First-principles data

At the PET-OMAD-S+D3(BJ) (machine-learned potential) level, CdHgZnS3 in Imm2 (remark: without LO-TO splitting) shows a top optical phonon of 308 cm-1.
According to DFT-HSE06, a sheet of Bi3SbTe6 in Cm (1 layer) has a calculated smallest direct gap of 1.545 eV.
According to DFT-HSE06, a free-standing 2D crystal of HfSnTe2Se2 has a calculated band gap of 0.00 eV.
According to HSE03, Ba2TiRuO6 in P4/mmm, no. 123 has a largest spin moment on one atom of 1.222 μB.
At the MACE-MPA-0 (machine-learned potential) level, copper thiogallate in P3m1, no. 156 shows a lowest optical phonon at the zone centre (negative if imaginary) of 66.98 cm⁻¹.
At the HSEsol level, Ti2CrN3 in Immm, no. 71 shows a largest spin moment on one atom of 2.231 μB.
At the DFT-PBE level, a neutral V_Al center (site 1 of 2) in GaAl2Sb3 in P3m1, no. 156 (supercell of 24 atoms) shows a mean outward shift of the defect site's first shell of neighbours of -0.262 Å and a largest shift of a host atom of 0.351 Å.
At the DFT-PBEsol level, a free-standing 2D crystal of Ge2SeS (remark: doubtful: it includes the strain energy of another functional's geometry) shows an energy of mixing from GeSe and GeS as such sheets of 5.200 meV/atom.
According to DFT-r2SCAN, the (010) surface of TiW7 in Cmmm (4.5 Å film) has a mean distance to the nearest neighbour of 2.598 Å, a distance between the film's outermost nuclei of 2.308 Å and a shortest distance between two atoms of 2.506 Å.
At the optB88-vdW level, a (0 1 0)-oriented surface of orthorhombic platinum monosilicide (7.2 Å thick film) (remark: doubtful: it includes the strain energy of another functional's geometry) shows a surface energy of 1.62 J/m2.
According to PET-OMAD-S (machine-learned potential), the (11-20) surface of Zn3SeTe2 in P3m1 (6.4 Å film) has a surface energy of 0.33 J/m2.
According to DFT (LDA), a neutral Mo_Al center (next to 10 Al and 2 Mo) in MoAl5 in R-3c, no. 167 (supercell of 48 atoms) has a density of states within about 0.4 eV of the Fermi level of 0.297 states/eV per atom.
According to DFT-PBEsol, the (010) surface of MgZnO2 in C2/m (7.5 Å film) has a mean distance to the nearest neighbour of 2.037 Å, a distance between the film's outermost nuclei of 5.997 Å and a shortest distance between two atoms of 1.971 Å.
At the r2SCAN+rVV10 level, a free-standing 2D crystal of GeBiSbTe4 in R3m, no. 160 (1 ML) (remark: doubtful) shows an electron affinity of 4.73 eV.
According to SCAN, a (100) film of ZrO2 (about 8 Å thick, with S for the outermost O) has an electron affinity of 5.19 eV.
At the optB88-vdW level, a W_Hf center in HfZr2N3 in P-6m2, no. 187 (25% W-doped) shows a density of states within about 0.4 eV of the Fermi level of 0.301 states/eV per atom.